DFT results

compound, space group, system, functional, remark, isotropic component of the aluminum-27 hyperfine interaction [MHz], ²⁷Al dipolar hyperfine coupling b (A∥ = a_iso + 2b) [MHz]
α-Al2O3, R-3c, "La on Al's site next to Y on Al's site, charge -1, spin 1/2, about C1 symmetry, nucleus: Al with 6 O at 1.83 to 2.01 Å, 2.98 Å from the atom with the most spin", r²SCAN on HSE06 geometries, the isotropic part lacks core polarization, 19.3, 0.39